Simulation summary

formula	space group	theory	result
AuTaS2	P63/mmc	r²SCAN	magnitude of e²qQ/h at the S site 10.0 MHz; position of the highest-frequency peak in the sulfur NQR spectrum 5.00 MHz
monoclinic Gd₂NaO₆Os	No. 14	r²SCAN	magnitude of e²qQ/h at the Gd site 570 MHz; position of the highest-frequency peak in the gadolinium NQR spectrum 310 MHz
tetragonal BaCa₂MgNi	No. 123	r²SCAN	magnitude of e²qQ/h at the Mg site 12.9 MHz; position of the highest-frequency peak in the magnesium NQR spectrum 3.87 MHz; electric field gradient Vzz at Ni -4.44 ×10²¹ V/m²; asymmetry parameter η of the Ni EFG tensor 0.00; magnitude of e²qQ/h at the Ni site 17.4 MHz; position of the highest-frequency peak in the nickel NQR spectrum 8.69 MHz
orthorhombic CaCuMg₁₄O₁₆	No. 47	r2SCAN+U	magnitude of e²qQ/h at the Cu site 102 MHz; position of the highest-frequency peak in the copper NQR spectrum 54.7 MHz
monoclinic Bi₂CaO₆Rh	No. 14	r²SCAN	magnitude of e²qQ/h at the Bi site 211 MHz; position of the highest-frequency peak in the bismuth NQR spectrum 32.7 MHz; electric field gradient Vzz at Rh -5.89 ×10²¹ V/m²; asymmetry parameter η of the Rh EFG tensor 0.39
SrPuN2	R-3m	r²SCAN	magnitude of e²qQ/h at the N site 0.601 MHz; position of the highest-frequency peak in the nitrogen NQR spectrum 0.451 MHz
hexagonal Al₂GeTi₆	No. 189	r²SCAN	magnitude of e²qQ/h at the Ge site 3.32 MHz; position of the highest-frequency peak in the germanium NQR spectrum 0.554 MHz
orthorhombic La₃MgN	No. 47	r2SCAN+rVV10	magnitude of e²qQ/h at the N site 0.535 MHz; position of the highest-frequency peak in the nitrogen NQR spectrum 0.516 MHz
RbCoNpS3	P21/m	r2SCAN+rVV10	magnitude of e²qQ/h at the Co site 30.6 MHz; position of the highest-frequency peak in the cobalt NQR spectrum 6.51 MHz
orthorhombic AlNbPtTi	No. 47	r²SCAN	magnitude of e²qQ/h at the Nb site 15.4 MHz; position of the highest-frequency peak in the niobium NQR spectrum 2.41 MHz; electric field gradient Vzz at Al -1.94 ×10²¹ V/m²; asymmetry parameter η of the Al EFG tensor 0.31; magnitude of e²qQ/h at the Al site 6.88 MHz; position of the highest-frequency peak in the aluminum NQR spectrum 2.02 MHz
monoclinic Hf₂N₆Sc₃Ti	No. 12	r²SCAN	magnitude of e²qQ/h at the Ti site 3.83 MHz; position of the highest-frequency peak in the titanium NQR spectrum 0.772 MHz
monoclinic BiCrGaO₅	No. 15	r2SCAN+U	magnitude of e²qQ/h at the Ga site 14.0 MHz; position of the highest-frequency peak in the gallium NQR spectrum 7.04 MHz; electric field gradient Vzz at Cr -3.33 ×10²¹ V/m²; asymmetry parameter η of the Cr EFG tensor 0.75; magnitude of e²qQ/h at the Cr site 12.1 MHz; position of the highest-frequency peak in the chromium NQR spectrum 6.57 MHz
monoclinic BCo₂Zn	No. 12	r²SCAN	magnitude of e²qQ/h at the B site 0.361 MHz; position of the highest-frequency peak in the boron NQR spectrum 0.181 MHz
monoclinic CaIO₂Pu	No. 11	r2SCAN+U	magnitude of e²qQ/h at the I site 109 MHz; position of the highest-frequency peak in the iodine NQR spectrum 32.5 MHz
orthorhombic AlMgSr	No. 62	r²SCAN	magnitude of e²qQ/h at the Mg site 2.23 MHz; position of the highest-frequency peak in the magnesium NQR spectrum 0.660 MHz; electric field gradient Vzz at Al 0.95 ×10²¹ V/m²; asymmetry parameter η of the Al EFG tensor 0.79; magnitude of e²qQ/h at the Al site 3.37 MHz; position of the highest-frequency peak in the aluminum NQR spectrum 0.924 MHz
monoclinic BrCdS₂Sb	No. 12	r²SCAN	magnitude of e²qQ/h at the Br site 118 MHz; position of the highest-frequency peak in the bromine NQR spectrum 59.2 MHz